## manganese monophosphide (MnP) (#62), (001) surface plane, 11.6 Å thick
DFT (r2SCAN) results
work function: 4.95 eV

## (110)-oriented Sc2PtZn surface (#225), 4.6 Å thick
DFT-PBE results
work function: 3.59 eV

## (100)-oriented CrMn2Se3 surface (#71), 5.6 Å thick
DFT-PBEsol results
work function: 4.04 eV

## Ag3In, (111) thin film, approximately 10 Å thick, with Cd on the outermost Ag sites
DFT-PBE results
work function: 3.92 eV

## (100)-oriented Si2CGe surface (#115), 15.6 Å thick
optB88-vdW results
remark: doubtful
work function: 4.47 eV

## ordered HfTe1.5S1.5, 2D sheet
DFT (r2SCAN) results
remark: doubtful
work function: 4.86 eV

## (010)-oriented MnP-type nickel monogermanide surface, 3.5 Å thick
DFT (LDA) results
work function: 5.10 eV

## iridium(IV) oxide (IrO2) (#136), (110) surface plane, 6.3 Å thick
DFT-PBE results
work function: 5.80 eV

## (001)-oriented face-centered cubic elemental rhodium surface, 20.9 Å thick
DFT-PBEsol results
work function: 5.18 eV
experiment: Rh (Fm-3m): work function = 4.98 eV (thermionic)

## MoPb2 (P6422), (0001) surface, 5.0 Å film
hybrid DFT (HSE06) results
work function: 3.63 eV

## ReSSe (#164), 2D sheet, 2 ML
PBE+D3(BJ) results
work function: 4.18 eV

## CoGe, (100) film, about 11 Å thick, with Pt for the outermost Co
DFT-PBE results
work function: 5.09 eV

## Ca2CuO2Br2, 2D sheet
PW91 results
work function: 5.52 eV

## Nb2Cr2CN (P21/m), (010) surface, 9.1 Å film
DFT (r2SCAN) results
work function: 3.92 eV

## (11-20)-oriented InBP2 surface (#156), 5.4 Å thick
DFT-PBEsol results
work function: 5.03 eV

## Mg3Sn, (0001) thin film, approximately 10 Å thick, with In on the outermost Mg sites
revPBE results
work function: 3.78 eV

## elemental ruthenium (Ru), (0001) thin film, approximately 13 Å thick, with Pt on the outermost Ru sites
DFT-PBE results
work function: 5.47 eV

## ZrGa3, (100) thin film, approximately 10 Å thick, with Al on the outermost Ga sites
DFT (LDA) results
work function: 4.44 eV

## PtPdSi (F-43m), (110) surface, 8.1 Å film
DFT-PBEsol results
work function: 5.08 eV

## (100)-oriented Mo2Re surface (#69), 7.8 Å thick
DFT (LDA) results
work function: 4.37 eV

## Si3H, neutral Si vacancy (V(Si)) (site 2 of 3) in a sheet, 32-atom simulation cell
PBE+D3 results
work function: 4.68 eV

## 2-MnP4 (P-1), (010) surface, 16.3 Å film
DFT-PBE results
remark: doubtful
work function: 5.15 eV

## (10-10)-oriented Cu2Al3 surface (#164), 7.2 Å thick
DFT-PBE results
work function: 4.43 eV

## (0001)-oriented FeCo2 surface (#164), 18.5 Å thick
DFT (LDA) results
work function: 5.31 eV